| Formula | System | Theory | Minimum O bond length in the lower-energy domain [Å] | net Bader charge of O in the lower-energy domain [e] |
|---|---|---|---|---|
| Mg in place of Al paired with O in place of N at the 180° domain wall on (10-10) in wurtzite AlN | the zigzag inversion boundary IDB*, charge 0, defect at (0.333, 0.667, 0) and (-0.333, 0.333, 0) of the non-polar parent's cell, one defect per 185 Å² of wall | r2SCAN+rVV10 | 1.89 | -1.79 |